Formula & Space group & Functional & Result \\
\hline
tetragonal BaCu2S2 & - & r2SCAN & E_f -1.11 eV per atom \\
Ti2MoAl & Fm-3m & PBEsol with the coupling to phonons & γ 11.35 mJ/(mol K²) \\
CaMoB4 & P6/mmm & phonons alone in r2SCAN, at 300 K & r2SCAN electron mean free path at 300 K 11.4 nm \\
Na11Hg2Cd2 & C222 & r2SCAN & mass density 3.10 g cm⁻³; energy relative to the most stable decomposition products 10 meV atom⁻¹; energy of cohesion 1.09 eV per atom; DOS at EF 0.43 per eV per atom \\
LiSr2CuH6 & I4/mmm & r2SCAN & V/N 10.8 Å³ per atom \\
ordered Ga0.75Al0.25Se & P3m1 & r2SCAN & calculated Kane energy at the minimum direct band gap 2.81 eV; calculated absorption onset offset E_onset − Eg 0.75 eV \\
LaW3O9 & P4/mmm & r2SCAN, from the Fermi surface & mean intraband plasma frequency 3.66 eV \\
RbGeSiH & Pmn21 & r2SCAN with independent particles and r2SCAN's gap & ε∞ (IPA) 7.94; polarization-dependent absorption edge shift 0.07 eV \\
lithia (Li2O) & Fm-3m & r2SCAN & magnetization M 0.00 μB per atom \\
TlInPb2 & P4/mmm & linear response in PBEsol & electron-phonon coupling constant λ 1.12 \\
BaGe4 & I4/mmm & r2SCAN & width of the photon-energy interval showing hyperbolic behaviour 0.00 eV; C*ab 1; CIELAB lightness 79; CIELAB red–green component 0.00; color coordinate b* -1; minimum plasma energy over polarizations 3.98 eV \\
LiMg2TcN4 & Pna21 & r2SCAN & calculated Kane energy at the minimum direct band gap 0.30 eV \\